Calculated properties

HSE06 predicts that neutral Zn on the Cd site (Zn<sub>Cd</sub>) (site 1 of 2) in MgCd<sub>2</sub>Zn<sub>3</sub>Se<sub>6</sub> (Cm) (cell size N<sub>atoms</sub> = 36) has a theoretical largest gap near E<sub>F</sub> of 2.152 eV and a theoretical energy separation between the highest filled and lowest empty states of 2.152 eV. BLYP gives the neutral Pt self-interstitial (Pt<sub>i</sub>) in BaIrPtO<sub>6</sub> (P312) (cell size N<sub>atoms</sub> = 27) a theoretical largest gap near E<sub>F</sub> of 0.487 eV and a theoretical energy separation between the highest filled and lowest empty states of 0.043 eV. RS-DDH predicts that neutral Ta on the In site (Ta<sub>In</sub>) in InTaO<sub>4</sub> (I4<sub>1</sub>md) (cell size N<sub>atoms</sub> = 24) (remark: doubtful: the run may have ended in a false, metastable or unconverged electronic or spin state) has a theoretical largest gap near E<sub>F</sub> of 3.449 eV, a theoretical energy separation between the highest filled and lowest empty states of 0.000 eV, a cell spin magnetic moment of 0.250 Bohr magnetons and a largest on-site spin moment of 0.175 Bohr magnetons. r²SCAN+D3(BJ)-ATM gives Sn substituting for Bi in Cs4Au2AsBi (Amm2) (1 in 4) (remark: doubtful) a theoretical largest gap near E<sub>F</sub> of 0.576 eV.